First-principles data

1. gas-phase dissociation Fe(cod) → Fe + cod, cod: 1,5-cyclooctadiene: PBE0-D3(BJ)//ωB97X-D3(BJ) (remark: not checked against measurements) BDE(0 K) 1.08 eV
2. gas-phase dissociation C5Me5H → C9H13 (SMILES CC1=C(C)C(C)=C(C)[CH]1) + CH3, parent molecule: pentamethylcyclopentadiene: CCSD(T)//ωB97X-D3(BJ) (remark: not checked against measurements) BDE(0 K) 2.94 eV
3. gas-phase dissociation LaCl2(NHtBu) → LaCl(NHtBu) + Cl: CCSD(T)//ωB97X-D3(BJ) (remark: not checked against measurements) BDE(0 K) 5.28 eV
4. the gas-phase dissociation MoO2Cl2(thf) → MoOCl2(thf) + O, thf: tetrahydrofuran: ωB97M-V//ωB97X-D3(BJ) (remark: not checked against measurements; a ground state's spin is unsure) BDE(0 K) 5.27 eV